When Al4Si3GeP4 in Cm is calculated with AK13, the calculated band-gap energy is 1.90 eV.
We ran DFT-HSE06 on Pb4SnSTe4 in R-3m and found that its calculated E_g (direct) is 0.699 eV.